## wurtzite ZnO, substitutional manganese impurity at the zinc site, charge state +1, 4 unpaired electrons
r2SCAN results
minimum principal value of the onsite force-constant tensor Φii of the manganese atom: 9.5 eV/Å²
middle eigenvalue of the on-site force-constant matrix of Mn: 13.3 eV/Å²
on-site force constant of Mn along the stiffest direction: 17.9 eV/Å²